With r2SCAN meta-GGA, we obtain for a regular O atom near the interface of amorphous SiO2 on amorphous InGaZnO4 (model 2) (5.7 Å into the amorphous SiO2 from interface 2, total charge +1, reaction: O-H → H on another O, sought towards the channel's middle) (remark: one path at one site in one model; not checked against measurements) a forward barrier height of 0.14 eV, a reverse reaction barrier of 0.28 eV and a total-energy change from initial to final state of -0.15 eV. Calculations on O vacancy in the vicinity of the a-SiO2/a-Al2O3 interface (0.6 Å into the amorphous Al2O3 from interface 1, total charge 0, reaction: the O vacancy + H2 → 2 H on its cations) with RPBE (remark: one path at one site in one model; not checked against measurements) yield a forward barrier height of 0.58 eV, a reverse reaction barrier of 1.68 eV and a total-energy change from initial to final state of -1.10 eV. Calculations on a near-interface N dangling bond with two Si back bonds for Si3N4 on polar-oriented Al0.25Ga0.75N (1.8 Å into the amorphous Si3N4 from interface 2, the N face, (000-1), of Al0.25Ga0.75N against Si3N4, total charge 0, reaction: among the atoms of N• + H2, a step that breaks N-H and N-H and forms N-Si, N-H and Si-H) with r2SCAN+rVV10 (remark: one path at one site in one model; a more direct path may be much lower; not checked against measurements) yield a forward barrier height of 2.12 eV. With r2SCAN meta-GGA, we obtain for a regular Ga-O bond near the interface of amorphous HfO2 on amorphous InGa3Zn2O8 (1.6 Å into the amorphous InGa3Zn2O8 from interface 2, total charge 0, reaction: Ga-O + H2O → Ga-OH + H-O) (remark: one path at one site in one model; not checked against measurements) a forward barrier height of 2.27 eV, a reverse reaction barrier of 2.11 eV and a total-energy change from initial to final state of 0.15 eV. With HSE06 hybrid DFT, we obtain for regular Si-Si bonding site near the interface of Si(001) with SiO2 (0.2 Å into the amorphous SiO2 from interface 2, total charge +1, reaction: Si-H-Si → Si-Si + H on a nearby anion) (remark: one path at one site in one model; not checked against measurements) a forward barrier height of 1.61 eV. Calculations on nitrogen vacancy (V_N) in the vicinity of the Si2N2O/Si(001) interface (0.4 Å into the amorphous Si2N2O from interface 1, total charge +1, reaction: among the atoms of the N vacancy + H2, a step that breaks Si-Si and H-H and forms Si-H, Si-H and Si-H) with HSE06 hybrid DFT (remark: one path at one site in one model; a more direct path may be much lower; the H2 is bound to the site; not checked against measurements) yield a forward barrier height of 0.03 eV and a reverse reaction barrier of 1.86 eV. Calculations on a V_O centre in the near-interface region of the Al2O3/4H-SiC(0001) system (0.8 Å into the amorphous Al2O3 from interface 1, the Si face, (0001), of 4H-SiC against Al2O3, total charge 0, reaction: the O vacancy + H2 → 2 H on its cations) with HISS (remark: one path at one site in one model; not checked against measurements) yield a forward barrier height of 1.01 eV, a reverse reaction barrier of 1.73 eV and a total-energy change from initial to final state of -0.72 eV. With r2SCAN meta-GGA, we obtain for nitrogen vacancy (V_N) in the vicinity of the Si3N4/Si(001) interface (2.1 Å into the amorphous Si3N4 from interface 1, total charge +2, reaction: H in the N vacancy → the vacancy + H on a nearby anion) (remark: one path at one site in one model; not checked against measurements) a forward barrier height of 1.65 eV. With HISS, we obtain for an As dangling bond (backed by one Al, one Ga and one In) near the interface of Al2O3 on As-terminated In0.5Ga0.5As(001) (1.1 Å into the In0.5Ga0.5As from interface 1, the upper As-terminated (001) face of In0.5Ga0.5As against Al2O3, total charge 0, reaction: among the atoms of As• + H2O, a step that breaks O-H and forms As-H) (remark: one path at one site in one model; a more direct path may be much lower; may include a change elsewhere in the stack; not checked against measurements) a forward barrier height of 0.49 eV. With HISS, we obtain for an O vacancy near the interface of SiO2 on Si0.75Ge0.25(001) strained to Si (5.7 Å into the amorphous SiO2 from interface 1, total charge 0, reaction: Si-Si + H2 → Si-H + H-Si) (remark: one path at one site in one model; not checked against measurements) a forward barrier height of 1.80 eV, a reverse reaction barrier of 3.99 eV and a total-energy change from initial to final state of -2.19 eV. With r2SCAN meta-GGA, we obtain for a regular Si-O bond near the interface of HfO2/SiO2 on Si(001) (1.7 Å into the amorphous SiO2 from interface 1, the upper (001) face of Si against SiO2, total charge 0, reaction: among the atoms of Si-O + H2O, a step that breaks Hf-O and O-H and forms O-H and Si-O) (remark: one path at one site in one model; a more direct path may be much lower; not checked against measurements) a forward barrier height of 3.01 eV and a reverse reaction barrier of 0.62 eV. Calculations on a threefold-coordinated Si atom bonded to two Ge and one Si close to the interface between a HfO2/SiO2 bilayer and Si0.75Ge0.25(001) epitaxially strained to Si (0.6 Å into the Si0.75Ge0.25 from interface 4, the lower (001) face of Si0.75Ge0.25 against SiO2, total charge 0, reaction: Si• + H2O → Si-OH + H) with HSE06 hybrid DFT (remark: one path at one site in one model; the released atom ends up bonded, not free; may include a change elsewhere in the stack; not checked against measurements) yield a forward barrier height of 1.25 eV, a reverse reaction barrier of 1.29 eV and a total-energy change from initial to final state of -0.04 eV.